Computed values

Q: What does SCAN give for Sr2TiHfO6 (space group P4/mmm) (remark: doubtful: it includes the strain energy of another functional's geometry)?
A: The formation energy is -3.62 eV/atom.

Task: estimate the SevenNet-0 (machine-learned potential) result for Al₉Ir₂ (space group #14).
Answer: formation energy -0.53 eV/atom

Q: What does DFT (PBE) give for CdHgCo₂ (space group #225) (remark: not the ground state)?
A: The formation energy is 0.50 eV/atom.

Q: What does revTPSS give for Hf2N2O (space group Cc) (remark: doubtful: it includes the strain energy of another functional's geometry)?
A: The formation energy is -2.19 eV/atom.

Q: What does SevenNet-0 (machine-learned potential) give for BST 50/50 (space group #107)?
A: The formation energy is -3.15 eV/atom.

Q: What does PBE+U give for SnV₃Y₄O₁₄ (space group #166)?
A: The formation energy is -3.19 eV/atom.

Q: What does PET-OMat-S+D3(BJ) (machine-learned potential) give for TlCsP₂S₆ (space group #44)?
A: The formation energy is -0.62 eV/atom.

Experiment gives SiC (phase not stated) a formation enthalpy of -66.98 kJ/mol (298 K).
Q: What does PBE+D3(BJ) give for 21R-carborundum (remark: doubtful: it includes the strain energy of another functional's geometry)?
A: The formation energy is -0.30 eV/atom.

Task: estimate the DFT (PBEsol) result for SnNbSr₂O₆ (space group #123).
Answer: formation energy -2.61 eV/atom

Q: What does PW91 give for HfTa₅C₃Si₃ (space group #8) (remark: doubtful: it includes the strain energy of another functional's geometry)?
A: The formation energy is -0.43 eV/atom.

Task: estimate the DFT-LDA result for Sn₂ReMoS₈ (space group #25) (remark: doubtful: it includes the strain energy of another functional's geometry).
Answer: formation energy -0.42 eV/atom

Q: What does optB86b-vdW give for tungsten sulfide selenide (space group #187) (remark: doubtful: it includes the strain energy of another functional's geometry)?
A: The formation energy is -0.75 eV/atom.

Q: What does DFT (PBE) give for rubidium tetrachloroplatinate(II) (space group #123)?
A: The formation energy is -1.42 eV/atom.

Q: What does MACE-MPA-0 (machine-learned potential) give for SnGeSe2 (space group P4/mmm)?
A: The formation energy is -0.30 eV/atom.

Q: What does DFT (PBEsol) give for GaInNAs (space group #156)?
A: The formation energy is -0.11 eV/atom.

Q: What does SevenNet-l3i5+D3(BJ) (machine-learned potential) give for HgCd₃Se₂Te₂ (space group #156)?
A: The formation energy is -0.37 eV/atom.